Simulation summary

[mBEEF] PtAu2Zn in P4mm: mean density of states in a window of roughly ±0.4 eV centred on EF = 0.301 states/eV per atom
[GGA-PBEsol] Ti4Al7Ge in C2, far pair: mean density of states in a window of roughly ±0.4 eV centred on EF = 0.500 states/eV per atom, pairwise interaction energy ΔE_int (positive = repulsive) = 0.084 eV
[r2SCAN+SOC] WMoSiGe3 in Amm2, neutral silicon-on-tungsten antisite, 36-atom cell: mean density of states in a window of roughly ±0.4 eV centred on EF = 0.287 states/eV per atom
[GGA-PBEsol] Ag5Al7 in P2/m, silicon incorporated on the aluminum sublattice (next to 7 Ag and 5 Al), 1 in 14: mean density of states in a window of roughly ±0.4 eV centred on EF = 0.318 states/eV per atom
[GGA-PBEsol] TiPd6Ni in P4/mmm, neutral nickel vacancy, 32-atom cell (remark: doubtful): mean density of states in a window of roughly ±0.4 eV centred on EF = 1.134 states/eV per atom, spin polarization near the Fermi level = -5.43 %, largest atomic spin magnetic moment = 0.600 Bohr magnetons
[SCAN+rVV10] AuGa2 in I4/mmm, Sn substituting for Ga, under -1% of biaxial strain in the (001) plane, 1 in 16: mean density of states in a window of roughly ±0.4 eV centred on EF = 0.266 states/eV per atom
[vdW-DF3-opt2] La5Pb3S in P63/mcm: mean density of states in a window of roughly ±0.4 eV centred on EF = 0.751 states/eV per atom
[r²SCAN] Hf3ZrO in Pm-3m: mean density of states in a window of roughly ±0.4 eV centred on EF = 0.674 states/eV per atom
[r²SCAN] L12 Ni3Ge in Pm-3m, gold incorporated on the nickel sublattice, 4.17% Au: mean density of states in a window of roughly ±0.4 eV centred on EF = 0.588 states/eV per atom
[r²SCAN] V2MoAl in P42/mmc: mean density of states in a window of roughly ±0.4 eV centred on EF = 1.137 states/eV per atom
[r²SCAN] Ir3RhSi4 in Pm: mean density of states in a window of roughly ±0.4 eV centred on EF = 0.355 states/eV per atom
[r2SCAN+SOC] SrPd2ZnGa in I-4m2: mean density of states in a window of roughly ±0.4 eV centred on EF = 0.417 states/eV per atom
[BEEF-vdW] Mn4FeNi15 in P4/mmm, cobalt incorporated on the nickel sublattice (site 4 of 6), 6.67% Co: mean density of states in a window of roughly ±0.4 eV centred on EF = 0.985 states/eV per atom, spin polarization near the Fermi level = -3.28 %, net μ_spin per cell = 24.44 Bohr magnetons, largest atomic spin magnetic moment = 3.245 Bohr magnetons
[optB86b-vdW] Zr4NbC5 in I4/mmm: mean density of states in a window of roughly ±0.4 eV centred on EF = 0.232 states/eV per atom
[r2SCAN+rVV10] Fe2O3 in R-3c, Al substituting for Fe, 1 in 16: mean density of states in a window of roughly ±0.4 eV centred on EF = 0.156 states/eV per atom, spin polarization near the Fermi level = -26.89 %, net μ_spin per cell = 74.99 Bohr magnetons, largest atomic spin magnetic moment = 4.072 Bohr magnetons
[r2SCAN+rVV10] TaWSe4 in Pmma, neutral tungsten-on-selenium antisite (next to 2 Ta and 1 W), 24-atom cell: mean density of states in a window of roughly ±0.4 eV centred on EF = 0.292 states/eV per atom
[r²SCAN] Y2Pt3AuAl4 in P-4m2, Ni substituting for Pt (4-fold site), 1 in 12: mean density of states in a window of roughly ±0.4 eV centred on EF = 0.564 states/eV per atom
[GGA-PBEsol] TaPt9Cu2 in P4/mmm, neutral tantalum-on-copper antisite, 24-atom cell: mean density of states in a window of roughly ±0.4 eV centred on EF = 0.718 states/eV per atom
[MS-B86bl] Sc2InSe in R-3m: mean density of states in a window of roughly ±0.4 eV centred on EF = 0.476 states/eV per atom
[LDA] NbRh in Pmma: mean density of states in a window of roughly ±0.4 eV centred on EF = 0.997 states/eV per atom
[r2SCAN+SOC] Zr3Ti3GaSb2 in P-62m: mean density of states in a window of roughly ±0.4 eV centred on EF = 0.514 states/eV per atom
[BEEF-vdW] InBi in P4/nmm, platinum incorporated on the indium sublattice, 1 in 16: mean density of states in a window of roughly ±0.4 eV centred on EF = 0.422 states/eV per atom
[MS-PBEl] fcc Pd: mean density of states in a window of roughly ±0.4 eV centred on EF = 1.703 states/eV per atom
[HSE] Pt5GaP in P4/mmm: mean density of states in a window of roughly ±0.4 eV centred on EF = 0.130 states/eV per atom